Computed values

interstitial-type O defect near the interface of an orthorhombic Hf₀.₅Zr₀.₅O₂(100) layer on non-crystalline SiO₂, d = 0.8 Å into a-SiO₂ (interface 2), coordination 1 O + 1 Si for charge +2 and 1 Hf + 2 Si for charge -2; HISS (remark: one site in one model; includes a wider rearrangement of the stack; its rebonding leaves an atom further out short of a bond; the same calculation in HSE06 missed its lab check); transition level above valence band of orthorhombic Hf0.5Zr0.5O2 (+2/+1) 1.90 eV
missing oxygen atom near the interface of o-Hf₀.₅Zr₀.₅O₂(100) on a-Al₂O₃, distance from interface 1 into o-Hf₀.₅Zr₀.₅O₂: 3.3 Å, site bonded to 1 hafnium and 2 zirconium atoms; HSE06 (remark: one site in one model; a metastable level; this method missed its lab check); transition level above valence band of orthorhombic Hf0.5Zr0.5O2 (0/-1) 5.22 eV; transition level below conduction band of orthorhombic Hf0.5Zr0.5O2 (0/-1) 0.34 eV; transition level above valence band of amorphous Al2O3 (0/-1) 4.96 eV; transition level below conduction band of amorphous Al2O3 (0/-1) 0.48 eV; transition level above valence band of orthorhombic Hf0.5Zr0.5O2 (-1/-2) 5.14 eV; transition level below conduction band of orthorhombic Hf0.5Zr0.5O2 (-1/-2) 0.43 eV